Within r2SCAN, monoclinic AcNpO4 (C2/m) is found to have a formation energy from the elements of -3.55 eV atom⁻¹. monoclinic AlWReO8 (Cm) was studied in r2SCAN, where its formation energy from the elements equals -2.27 eV atom⁻¹.